| crystal | symmetry | system | method | remark | γ_surf [J/m²] |
|---|---|---|---|---|---|
| scandium gallium nitride (Sc2GaN3) | Immm | (010) face, d_slab = 4.5 Å | r2SCAN | doubtful: it includes the strain energy of another functional's geometry | 1.00 |
| MgHfN2 | I-42d | (110) surface, 8.6 Å film | PET-OMAD-S (machine-learned potential) | - | 1.82 |
| titanium copper antimonide (TiCuSb) | P63/mmc | (11-20) face, d_slab = 9.0 Å | MACE-MPA-0 (machine-learned potential) | - | 0.74 |
| Hf3C2N | Immm | (001) surface, 14.6 Å film | PET-OMAD-S (machine-learned potential) | - | 4.09 |
| Ga2Al2Sb3As | R3m | (11-20) surface, 4.3 Å film | PBE | - | 0.39 |
| As4 In5 N1 | R3m | (11-20) face, d_slab = 8.5 Å | LDA | doubtful: it includes the strain energy of another functional's geometry | 0.48 |
| intermetallic PtCu2Al2 | C2/m | (001) face, d_slab = 17.8 Å | PBEsol | doubtful: it includes the strain energy of another functional's geometry | 1.65 |
| tantalum niobium nitride (TaNb2N3) | Amm2 | (010) face, d_slab = 8.8 Å | PBEsol | - | 3.30 |